DFT results

crystal  space group  theory  remark  highest Γ-point phonon frequency [cm^-1]
GaBP2  R3m  LDA  without LO-TO splitting  730
AlZnSrSi2  P3m1  SevenNet-l3i5 (machine-learned potential)  without LO-TO splitting  299
HgCd4SSe4  R3m  PBEsol  without LO-TO splitting  271
MoTiN2  P-6m2  PET-OMAD-S (machine-learned potential)  without LO-TO splitting  607